First-principles data

Formula & Symmetry & Case & Functional & Remark & ⁹¹Zr Fermi contact term A_iso [MHz] \\
\hline
monoclinic ZrO2 & P21/c, no. 14 & carbon–yttrium defect pair (CO–YZr), charge 0, spin 1/2, on the O site with 3 Zr at a mean 2.09 Å, about C1 symmetry, nucleus: Zr with 7 O at 2.04 to 2.28 Å, 3.17 Å from the atom with the most spin & PBEsol on HSE06 geometries & the isotropic part is numerically unsure by about 3 MHz; the isotropic part lacks core polarization & -18.2 \\